Simulation summary

Compound & System & Functional & Remark & Result \\
\hline
amorphous In-Zn oxide (In:Zn = 1:2) & Zn atom (neighbours O at 1.87, 1.99 and 2.04 Å; nearest metal In at 2.66 Å; 3.06 Å from the defect) at an O vacancy holding one H (charge 0; as H on metal; the missing O was bonded to 3 Zn; nearest metals Zn at 1.6 Å, Zn at 1.7 Å, Zn at 2.8 Å, Zn at 3.1 Å and In at 3.2 Å) & LAK on r2SCAN geometries & not checked against measurements; a learned potential made the glass; the isotropic part lacks core polarization; this form is never the stable one in HSE06 & A$_{iso}$(⁶⁷Zn) 323 MHz; principal value of A(⁶⁷Zn) with the smallest magnitude 309 MHz; intermediate-magnitude ⁶⁷Zn A-tensor principal component 311 MHz; ⁶⁷Zn HFC tensor principal value of greatest magnitude 348 MHz \\
amorphous oxide with a metal composition of In:Ga:Zn = 4:2:3 & Zn atom (neighbours O at 1.90, 1.90 and 2.07 Å; nearest metal In at 2.89 Å; 2.14 Å from the defect) at an O vacancy (charge +1; the missing O was bonded to 1 In, 1 Ga and 1 Zn; nearest metals In at 1.5 Å, Zn at 2.1 Å, Zn at 2.8 Å, Ga at 3.2 Å and Ga at 3.4 Å) & HSE06 on r2SCAN geometries & not checked against measurements; a learned potential made the glass; the isotropic part lacks core polarization; this form is never the stable one in HSE06 & A$_{iso}$(⁶⁷Zn) 53.9 MHz; principal value of A(⁶⁷Zn) with the smallest magnitude 48.3 MHz; intermediate-magnitude ⁶⁷Zn A-tensor principal component 50.8 MHz; ⁶⁷Zn HFC tensor principal value of greatest magnitude 62.6 MHz \\
a-GaZnO (Ga:Zn = 1:5) & Zn atom (neighbours O at 1.92, 1.98 and 1.99 Å; nearest metal Zn at 2.70 Å; 1.83 Å from the defect) at an O vacancy (charge +1; the missing O was bonded to 1 Ga and 2 Zn; nearest metals Ga at 1.8 Å, Zn at 1.8 Å, Zn at 1.8 Å, Zn at 3.1 Å and Zn at 3.4 Å) & LAK on r2SCAN geometries & not checked against measurements; a learned potential made the glass; the isotropic part lacks core polarization; this form is never the stable one in HSE06 & A$_{iso}$(⁶⁷Zn) 39.1 MHz; principal value of A(⁶⁷Zn) with the smallest magnitude 33.4 MHz; intermediate-magnitude ⁶⁷Zn A-tensor principal component 39.7 MHz; ⁶⁷Zn HFC tensor principal value of greatest magnitude 44.1 MHz \\
a-InZnO (In:Zn = 1:5) & Zn atom (neighbours O at 1.97, 2.02, 2.03 and 2.10 Å; H at 1.67 Å; nearest metal Zn at 2.73 Å; 1.67 Å from the defect) at interstitial H (charge 0; as H on metal; nearest metals Zn at 1.7 Å, Zn at 1.7 Å, Zn at 2.5 Å, Zn at 2.9 Å and Zn at 3.0 Å) & LAK on r2SCAN geometries & a learned potential made the glass; the structure isn't a minimum in HSE06; the isotropic part lacks core polarization; this form is never the stable one in HSE06 & A$_{iso}$(⁶⁷Zn) -34.3 MHz; principal value of A(⁶⁷Zn) with the smallest magnitude -20.4 MHz; intermediate-magnitude ⁶⁷Zn A-tensor principal component -28.8 MHz; ⁶⁷Zn HFC tensor principal value of greatest magnitude -53.6 MHz \\
a-GaZnO (Ga:Zn = 1:2) & Zn atom (neighbours O at 1.87, 1.87, 1.99 and 2.38 Å; nearest metal Zn at 2.75 Å; 4.68 Å from the defect) at an O vacancy (charge +1; the missing O was bonded to 1 Ga and 2 Zn; nearest metals Ga at 1.9 Å, Zn at 2.2 Å, Zn at 2.3 Å, Zn at 3.3 Å and Zn at 3.4 Å) & r2SCAN & not checked against measurements; a learned potential made the glass; the isotropic part lacks core polarization; this form is never the stable one in HSE06 & A$_{iso}$(⁶⁷Zn) 30.9 MHz; principal value of A(⁶⁷Zn) with the smallest magnitude 29.9 MHz; intermediate-magnitude ⁶⁷Zn A-tensor principal component 30.4 MHz; ⁶⁷Zn HFC tensor principal value of greatest magnitude 32.3 MHz \\
amorphous InGaZnO$_4$ quenched at 270 K/ps & Zn atom (neighbours O at 1.90, 2.01 and 2.04 Å; H at 1.63 Å; nearest metal Zn at 2.68 Å; 1.63 Å from the defect) at an O vacancy holding one H (charge 0; as H on metal; the missing O was bonded to 1 In, 1 Ga and 2 Zn; nearest metals Zn at 1.7 Å, In at 2.1 Å, Ga at 2.3 Å, Zn at 2.4 Å and In at 3.4 Å) & LAK on r2SCAN geometries & not checked against measurements; a learned potential made the glass; it may ionize in a larger cell; the isotropic part lacks core polarization; this form is never the stable one in HSE06 & A$_{iso}$(⁶⁷Zn) 92.0 MHz; principal value of A(⁶⁷Zn) with the smallest magnitude 87.0 MHz; intermediate-magnitude ⁶⁷Zn A-tensor principal component 88.0 MHz; ⁶⁷Zn HFC tensor principal value of greatest magnitude 100 MHz \\
amorphous oxide with a metal composition of In:Ga:Zn = 1:4:1 & Zn atom (neighbours O at 1.92, 1.94, 2.03 and 2.40 Å; nearest metal Ga at 2.94 Å; 2.0 Å from the defect) at an O vacancy (charge +1; the missing O was bonded to 1 In, 2 Ga and 1 Zn; nearest metals Ga at 1.7 Å, Zn at 2.0 Å, Ga at 2.3 Å, In at 2.4 Å and Ga at 3.5 Å) & r2SCAN & not checked against measurements; a learned potential made the glass; the isotropic part lacks core polarization; this form is never the stable one in HSE06 & A$_{iso}$(⁶⁷Zn) 72.9 MHz; principal value of A(⁶⁷Zn) with the smallest magnitude 64.7 MHz; intermediate-magnitude ⁶⁷Zn A-tensor principal component 65.8 MHz; ⁶⁷Zn HFC tensor principal value of greatest magnitude 88.3 MHz \\
a-InZnO (In:Zn = 1:3) & Zn atom (neighbours O at 1.90, 1.96 and 1.97 Å; nearest metal Zn at 2.73 Å; 3.1 Å from the defect) at an O vacancy holding one H (charge 0; as H on metal; the missing O was bonded to 2 In and 2 Zn; nearest metals Zn at 2.0 Å, In at 2.1 Å, In at 2.4 Å, Zn at 3.0 Å and Zn at 3.1 Å) & LAK on r2SCAN geometries & not checked against measurements; a learned potential made the glass; the isotropic part lacks core polarization; this form is never the stable one in HSE06 & A$_{iso}$(⁶⁷Zn) 15.0 MHz; principal value of A(⁶⁷Zn) with the smallest magnitude 3.9 MHz; intermediate-magnitude ⁶⁷Zn A-tensor principal component 10.8 MHz; ⁶⁷Zn HFC tensor principal value of greatest magnitude 30.4 MHz \\
amorphous oxide with a metal composition of In:Ga:Zn = 1:1:4 & Zn atom (neighbours O at 1.96, 2.00 and 2.07 Å; nearest metal Zn at 2.71 Å; 1.64 Å from the defect) with the most spin in its sphere at an O vacancy (charge +1; the missing O was bonded to 1 In and 2 Zn; nearest metals Zn at 1.6 Å, Zn at 1.7 Å, Zn at 2.7 Å, In at 3.0 Å and In at 3.1 Å) & r2SCAN & not checked against measurements; a learned potential made the glass; it may ionize in a larger cell; the isotropic part lacks core polarization; this form is never the stable one in HSE06 & A$_{iso}$(⁶⁷Zn) 341 MHz; principal value of A(⁶⁷Zn) with the smallest magnitude 330 MHz; intermediate-magnitude ⁶⁷Zn A-tensor principal component 332 MHz; ⁶⁷Zn HFC tensor principal value of greatest magnitude 361 MHz \\
amorphous In-Zn oxide (In:Zn = 1:1) & Zn atom (neighbours O at 1.89, 2.00, 2.05 and 2.06 Å; nearest metal In at 2.77 Å; 2.06 Å from the defect) at an O vacancy (charge +1; the missing O was bonded to 2 In and 1 Zn; nearest metals In at 2.0 Å, Zn at 2.1 Å, In at 2.3 Å, In at 3.1 Å and Zn at 3.8 Å) & r2SCAN & not checked against measurements; a learned potential made the glass; it may ionize in a larger cell; the isotropic part lacks core polarization; this form is never the stable one in HSE06 & A$_{iso}$(⁶⁷Zn) 0.7 MHz; principal value of A(⁶⁷Zn) with the smallest magnitude 0.9 MHz; intermediate-magnitude ⁶⁷Zn A-tensor principal component -1.6 MHz; ⁶⁷Zn HFC tensor principal value of greatest magnitude 2.9 MHz \\
amorphous oxide with a metal composition of In:Ga:Zn = 5:1:3 & metal with the most spin at an O vacancy (charge +1) & r2SCAN & not checked against measurements; a learned potential made the glass; the isotropic part lacks core polarization; such forms are almost never the stable ones; most sites may ionize in a larger cell & isotropic ⁶⁷Zn hyperfine coupling (mean over 4 sites where that is Zn) 310 MHz; isotropic ⁶⁷Zn hyperfine coupling (lowest of 4 sites where that is Zn) 239 MHz; isotropic ⁶⁷Zn hyperfine coupling (highest of 4 sites where that is Zn) 386 MHz; scatter (1σ) of the isotropic ⁶⁷Zn hyperfine coupling (over 4 sites where that is Zn) 78 MHz \\
amorphous oxide with a metal composition of In:Ga:Zn = 1:3:2 & Zn atom (neighbours O at 1.88, 2.02, 2.09 and 2.09 Å; H at 1.77 Å; nearest metal Ga at 2.88 Å; 1.77 Å from the defect) at interstitial H (charge 0; as H on metal; nearest metals Zn at 1.8 Å, Ga at 2.4 Å, Ga at 2.6 Å, Ga at 3.1 Å and Ga at 3.3 Å) & r2SCAN & a learned potential made the glass; the isotropic part lacks core polarization; this form is never the stable one in HSE06 & A$_{iso}$(⁶⁷Zn) -53.7 MHz; principal value of A(⁶⁷Zn) with the smallest magnitude -32.7 MHz; intermediate-magnitude ⁶⁷Zn A-tensor principal component -58.6 MHz; ⁶⁷Zn HFC tensor principal value of greatest magnitude -69.9 MHz \\